Calculated properties

crystal  space group  system  functional  remark  result
YSc2N3  Pmmn, no. 59  C_N (next to 4 Sc and 2 Y), 4.17% C doping  optPBE-vdW  doubtful: the moment doesn't fit the electron count, so bands are partly filled on this k-mesh  total spin magnetic moment of the cell 0.629 Bohr magnetons; maximum local spin moment 0.118 Bohr magnetons
Cu3Au-type CrPt3  -  In_Cr, 1 of 8 replaced  rVV10  doubtful  total spin magnetic moment of the cell 18.35 Bohr magnetons
Sr4Ag(001) surface  I4/m, no. 87  8.1 Å slab  HSE03  doubtful: it includes the strain energy of another functional's geometry  γ_surf 0.4 J m⁻²
AgCuAsO4  I-4  neutral Cu-on-Ag antisite, 28-atom cell  B3LYP  -  computed largest gap near EF 1.018 eV; computed ε(lowest unoccupied) − ε(highest occupied) 1.018 eV; total spin magnetic moment of the cell 4 Bohr magnetons; maximum local spin moment 0.716 Bohr magnetons
CuAl2-type Ta2Ni  I4/mcm  Ru substituting for Ni, 1 in 8  HSE06  -  electronic DOS in a window of about ±0.4 eV centered on the Fermi energy 0.663 states/eV per atom
Rb2PdF2Cl2  Cmmm, no. 65  Pd_i (q = 0), 28 atoms/cell  HISS  doubtful: the run may have ended in a false, metastable or unconverged electronic or spin state  computed largest gap near EF 0.894 eV; computed ε(lowest unoccupied) − ε(highest occupied) 0.000 eV; total spin magnetic moment of the cell 2 Bohr magnetons; maximum local spin moment 0.754 Bohr magnetons
Ag2HgGeSe4(100) surface  I-42m, no. 121  5.9 Å slab  HSE06  -  computed lowest direct band-gap energy E_dir 1.974 eV
Mg8Al15Ge  C2  -  r²SCAN  -  electronic DOS in a window of about ±0.4 eV centered on the Fermi energy 0.407 states/eV per atom
TiV2MoO10  P4, no. 75  v_O (q = 0) (next to 1 Mo and 1 V), 28 atoms/cell  HSE06  doubtful: differences from other cells or methods may come from unequal k-meshes, smearings or other settings  maximum local spin moment 0.743 Bohr magnetons
Hf2TiTe6  C2/m, no. 12  freestanding sheet, 1L  optPBE-vdW  -  work function Φ 5.0 eV
Cs4Ti3S14  C2/c, no. 15  -  TPSS  -  computed largest gap near EF 1.425 eV; computed ε(lowest unoccupied) − ε(highest occupied) 1.425 eV
CaCu4As2  P4_2/mnm, no. 136  -  PET-OMat-S (machine-learned potential)  -  average volume per atom 16 Å³ per atom
NbCoGe  Pnma, no. 62  -  SevenNet-l3i5 (machine-learned potential)  -  average volume per atom 14 Å³ per atom
LaYMo2O8  I-4m2  -  AM05  doubtful: it includes the strain energy of another functional's geometry  ΔE_mix vs. I41/amd LaMoO4 and I41/amd YMoO4 13.48 meV/atom
SrO(10-11) surface  P6_3/mmc, no. 194  6.0 Å slab  r²SCAN+SOC  -  ionization potential (IP) 4.6 eV
PdAu3Al4  Cc, no. 9  -  PET-OMat-S (machine-learned potential)  -  average volume per atom 17 Å³ per atom
Ag4Cu(110) surface  Pmmm, no. 47  6.8 Å slab  HSE06  -  work function Φ 4.4 eV
fcc Co(111) surface  -  4.0 Å slab  PBEsol  -  average nearest-neighbor distance 2.359 Å; distance between the top and bottom atomic planes of the slab 1.890 Å; closest atom–atom distance 2.359 Å
Cu2NiAsS4(100) surface  I-42m, no. 121  10.4 Å slab  HSE06  doubtful: it includes the strain energy of another functional's geometry  γ_surf 0.2 J m⁻²
MgCd2ZnTe4  Cm  -  evGW0@r²SCAN  -  computed bandgap 2.4 eV
B3Si  Imma  Tl substituting for Si (site 1 of 2), 1 in 16  SOGGA  -  substitution energy E_sub 2.8 eV
Rh2NiAl4(0001) surface  R-3m, no. 166  20.0 Å slab  PBEsol  -  γ_surf 1.6 J m⁻²
BaCaBiBr  R-3m  neutral Bi vacancy, 32-atom cell  r²SCAN  -  mean radial displacement of the defect's first coordination shell (positive outward) -0.112 Å; largest atomic shift in the host crystal 0.156 Å
Pd3NiSe8  C2/m, no. 12  S_Se (site 2 of 3), 1 of 24 replaced  HSE06+D3(BJ)  -  electronic DOS in a window of about ±0.4 eV centered on the Fermi energy 0.295 states/eV per atom